PBEsol on HSE06 geometries run on c-indium sesquioxide, Ga–Mo defect pair (Ga_In–Mo_In), charge +2, spin 1/2, on the In site with 6 O at a mean 2.19 Å and the In site with 6 O at a mean 2.19 Å, about C1 symmetry, nucleus: In with 6 O at 2.15 to 2.35 Å, 3.36 Å from the atom with the most spin (remark: the isotropic part lacks core polarization) finished: A_iso(¹¹⁵In) = 108 MHz, b(¹¹⁵In) (A∥ = a + 2b) = 0.66 MHz